Q: What does ωB97M-V//ωB97X-D3(BJ) give for gaseous GaH(OH2) (name: aquahydridogallium)?
A: The ground state multiplicity M is 1.